| formula | system | theory | remark | isotropic hyperfine interaction with the indium-115 nucleus [MHz] | principal ¹¹⁵In hyperfine coupling constant of least magnitude [MHz] | ¹¹⁵In A-tensor principal value (middle by absolute value) [MHz] | strongest principal hyperfine coupling to the indium-115 nucleus [MHz] |
|---|---|---|---|---|---|---|---|
| low-density a-InGaZnO4 (ρ = 5.24 g/cm³) | In atom (neighbours O at 2.07, 2.09, 2.13, 2.13 and 2.21 Å; nearest metal Ga at 3.03 Å; 2.12 Å from the defect) at an O vacancy (charge +1; the missing O was bonded to 2 In and 2 Zn; nearest metals In at 1.8 Å, In at 2.1 Å, Zn at 2.2 Å, Zn at 2.3 Å and Ga at 3.4 Å) | LAK on r2SCAN geometries | not checked against measurements; a learned potential made the glass; the isotropic part lacks core polarization; this form is never the stable one in HSE06 | 117 | 89.0 | 92.0 | 171 |